clean MgO(100) surface, etch step F2(g) → F (on 1 Mg and 1 O) + F (on 1 Mg) (F2 breaking its F-F bond), A_cell = 1.41 nm²; rev-vdW-DF2//r2SCAN+rVV10 (remark: not checked against measurements); energy of reaction (infinitely separated reactants to product): -1.48 eV
additional O atom in a-MoN, in one cell, at the highest saddle of the easiest endless path, with nearby atoms Mo 1.99, Mo 2.11, Mo 2.12, Mo 2.17 Å away, without zero-point energy; RPBE on rescaled r2SCAN geometries (remark: not checked against measurements; a most stable site has a host atom moved to another place, and a lower one may have been missed; an unconverged hop may be higher; for H in metallic glasses such barriers are mostly above the measured ones; a learned potential made the glass); diffusion energy barrier: 2.17 eV
an N vacancy near the interface of SiO2 on GaN(1-100), 1.8 Å into the GaN from interface 2, at a site bonded to 4 Ga; DFT (r2SCAN) (remark: one site in one model; one charge is only metastable; the defect moves or rebonds away from this site; a charge may be bound only by the small cell; the same calculation in HSE06 missed its lab check); energy of the +3/+2 transition level relative to the valence-band edge of GaN: -1.38 eV; energy of the +2/+1 transition level relative to the valence-band edge of GaN: -0.08 eV
Nb + Sn system (two neutral atoms in free space), lowest electronic state found, positive when Sn carries the partial positive charge; scalar-relativistic r2SCAN; net electric dipole at a pair distance of 0.8 Å: -3.96 D; net electric dipole at a pair distance of 0.9 Å: -4.28 D; net electric dipole at a pair distance of 1 Å: -4.56 D; net electric dipole at a pair distance of 1.1 Å: -6.01 D; net electric dipole at a pair distance of 1.2 Å: -5.43 D; net electric dipole at a pair distance of 1.3 Å: -2.27 D
Si-N bond-breaking reaction in wet etching of silicon nitride by aqueous HF plus H₃O⁺ (cluster model Si(NH₂)₂(OH)-NH₂), 3 additional explicit water molecules, 1 M preassociated etchant, associative pathway; ωB97M-V/C-PCM//B3LYP-D4 (remark: this method missed its lab check; the change with temperature is unreliable; another path, with a much lower barrier, may be taken instead; ωB97M-V's Si-N barriers are far below those from measured etch rates); log10 of the pseudo-first-order Eyring rate constant per bond in s⁻¹ at 80 °C and 1 mol/L preassociated etchant: 6.7
indium gallium oxide (amorphous, 1 In per 2 Ga), O atom (bonded to 2 In and 2 Ga; 3.79 Å from the defect) at interstitial H (charge -1; as a hydroxyl; nearest metals In at 2.6 Å, In at 2.7 Å, Ga at 2.9 Å, Ga at 3.0 Å and Ga at 3.2 Å); LAK on r2SCAN geometries (remark: such values missed their lab check; a learned potential made the glass; metals trap two of the electrons, and in HSE06 such forms are almost never as stable as charge +1; includes a lasting rearrangement of the glass); oxygen-17 quadrupolar coupling C_Q: 1.89 MHz
the reaction Ru(C2H5)Cp(CO)* → Ru(C2H5)(CO)* + (Cp)* on Ru(0001); optB88-vdW//rev-vdW-DF2 (remark: this method puts whole depositions too far uphill); reaction energy with each species adsorbed separately: -0.65 eV
NaNbO₃ with the ilmenite structure, R-3 phase, no external stress; HSE06 on r2SCAN+rVV10 geometries (remark: not checked against measurements; the ilmenite-type cell's phonons weren't tested); theoretical energy band gap: 5.68 eV
reaction Ir(MeCp)(cod)(g) + 75/2 H2O2(g) → Ir(s) + 14 CO2(g) + 47 H2O(g), cod: 1,5-cyclooctadiene; RPBE//rev-vdW-DF2 (remark: this method missed its lab check, putting depositions too far uphill); ΔE_elec of reaction: -119.53 eV; reaction Gibbs energy at 200 °C with all gaseous species at partial pressures of 1 bar: -135.10 eV; reaction Gibbs energy at 300 °C with all gaseous species at partial pressures of 1 bar: -138.18 eV; reaction Gibbs energy at 400 °C with all gaseous species at partial pressures of 1 bar: -141.17 eV
zinc-blende GaAs (F-43m), interstitial P; DFT (r2SCAN); Bader charge of the P atom in charge state +1: -0.42 e; Bader charge of the P atom in charge state 0: -0.65 e; Bader charge of the P atom in charge state -1: -0.78 e
amorphous mixed oxide of indium, gallium and zinc in the atomic proportions 3:1:2, O atom (bonded to 3 In and 1 Ga at 1.95 to 2.27 Å), undefected host, quenched structure no. 7; HSE06 on r2SCAN geometries (remark: such values missed their lab check; a learned potential made the glass); oxygen-17 quadrupolar coupling C_Q: 3.43 MHz
amorphous mixed oxide of indium, gallium and zinc in the atomic proportions 1:1:2, Ga atom (bonded to 5 O; 3.65 Å from the defect) at interstitial H (charge -1; as a hydroxyl; nearest metals Zn at 2.4 Å, Zn at 2.4 Å, Zn at 2.5 Å, Ga at 2.8 Å and In at 3.0 Å); DFT (r2SCAN) (remark: not checked against measurements; a learned potential made the glass; it may ionize in a larger cell; metals trap two of the electrons, and in HSE06 such forms are almost never as stable as charge +1; without the cell's charged background, about 0.2 eV higher per unit of positive charge; with the core hole its sign may differ); Ga 1s binding energy shift without final-state effects, relative to the Ga average in the defect-free film: -0.33 eV; initial-state gallium 1s core-electron binding energy minus that of the same atom without the defect: 0.03 eV